| crystal | case | method | remark | net unpaired spin on all hafnium atoms combined [electrons] | net unpaired spin on all oxygen atoms combined [electrons] | net unpaired spin on all sulfur atoms combined [electrons] | net unpaired spin on all tin atoms combined [electrons] |
|---|---|---|---|---|---|---|---|
| monoclinic hafnium oxide | S–Sn defect pair (S$_{O}$–Sn$_{Hf}$), charge state -1, total spin 1/2, O site with CN = 3 (avg. O–Hf 2.08 Å), point group ≈ C1 | r2SCAN on HSE06 geometries | this charge is never the stable one | 0.12 | 0.39 | 0.15 | 0.34 |